Within DFT-PBEsol, Sn4C3Ge (P-4m2) is found to have a mass density of 6.516 g/cm^3, an average nearest-neighbour interatomic distance of 2.259 Å, an a-axis lattice constant of 3.719 Å, a length of lattice vector c of 10.75 Å and an avg. 1NN shell distance (Sn site) of 2.219 Å.